{"formula": "Ag1 Ca2 S4 Sb1", "sg": "Fmm2", "xc": "r2SCAN shifted to the HSE06 gap", "theoretical absorption onset relative to the band gap [eV]": 0.18, "E_onset (direct absorption, α = 10/μm) [eV]": 2.13, "direct optical absorption coefficient α at λ = 589 nm [per μm]": 9.0, "ideal PCE at 0.5 μm absorber thickness (direct transitions only) [%]": 26.6}
{"formula": "As1 Ba2 Bi2 In2", "sg": "C2/m", "xc": "r2SCAN+rVV10", "Re εr at 633 nm wavelength": 2.1, "imaginary part of the dielectric function at 633 nm": 10}